We ran r2SCAN meta-GGA on TlAgBe2Cl6 [C2/c] and found that its magnitude of the Be quadrupole coupling constant is 0.373 MHz and its highest nuclear quadrupole resonance frequency of beryllium is 0.199 MHz. When MnCoAsO6 [C2/c] is calculated with r²SCAN+U, the magnitude of the Mn quadrupole coupling constant is 7.85 MHz, the highest nuclear quadrupole resonance frequency of manganese is 2.24 MHz, the EFG tensor eigenvalue Vzz for As is -1.85 ×10²¹ V/m², the η of the EFG at As is 0.92, the magnitude of the As quadrupole coupling constant is 13.9 MHz and the highest nuclear quadrupole resonance frequency of arsenic is 7.90 MHz. We ran r2SCAN meta-GGA on InZn2Ag8 [C2/m] and found that its magnitude of the In quadrupole coupling constant is 62.6 MHz and its highest nuclear quadrupole resonance frequency of indium is 10.2 MHz. We ran r²SCAN+rVV10 on PaCuRbSe3 [Cmcm] and found that its magnitude of the Cu quadrupole coupling constant is 1.67 MHz and its highest nuclear quadrupole resonance frequency of copper is 0.841 MHz. When Al2Rh3Nb [P4/mmm] is calculated with r2SCAN meta-GGA, the magnitude of the Al quadrupole coupling constant is 0.715 MHz and the highest nuclear quadrupole resonance frequency of aluminum is 0.214 MHz. We ran r2SCAN meta-GGA on InPdTi [Cmcm] and found that its magnitude of the Pd quadrupole coupling constant is 47.3 MHz, its highest nuclear quadrupole resonance frequency of palladium is 14.1 MHz, its EFG tensor eigenvalue Vzz for In is -10.7 ×10²¹ V/m², its η of the EFG at In is 0.19, its magnitude of the In quadrupole coupling constant is 200 MHz and its highest nuclear quadrupole resonance frequency of indium is 33.2 MHz. We ran r2SCAN meta-GGA on Al2PtPdSr [P4/nmm] and found that its magnitude of the Pd quadrupole coupling constant is 158 MHz and its highest nuclear quadrupole resonance frequency of palladium is 47.4 MHz. When Zn3Ru2La2 [C2/m] is calculated with r2SCAN meta-GGA, the magnitude of the Ru quadrupole coupling constant is 163 MHz and the highest nuclear quadrupole resonance frequency of ruthenium is 43.9 MHz. When MnGa2MoO8 [Cmmm] is calculated with r²SCAN+U, the magnitude of the Ga quadrupole coupling constant is 35.2 MHz, the highest nuclear quadrupole resonance frequency of gallium is 17.8 MHz, the EFG tensor eigenvalue Vzz for Mo is 8.73 ×10²¹ V/m², the η of the EFG at Mo is 0.07, the magnitude of the Mo quadrupole coupling constant is 4.64 MHz and the highest nuclear quadrupole resonance frequency of molybdenum is 1.39 MHz. We ran r²SCAN+U+rVV10 on Co3NiO8 [R-3m] and found that its magnitude of the Co quadrupole coupling constant is 137 MHz and its highest nuclear quadrupole resonance frequency of cobalt is 29.3 MHz. We ran r2SCAN meta-GGA on PtIr2Mg3Gd2La [Amm2] and found that its magnitude of the Gd quadrupole coupling constant is 167 MHz and its highest nuclear quadrupole resonance frequency of gadolinium is 94.7 MHz. When In3PtPd2La3 [P-62m] is calculated with r2SCAN meta-GGA, the magnitude of the Pd quadrupole coupling constant is 258 MHz, the highest nuclear quadrupole resonance frequency of palladium is 77.3 MHz, the EFG tensor eigenvalue Vzz for In is 1.54 ×10²¹ V/m², the η of the EFG at In is 0.12, the magnitude of the In quadrupole coupling constant is 28.7 MHz and the highest nuclear quadrupole resonance frequency of indium is 4.77 MHz.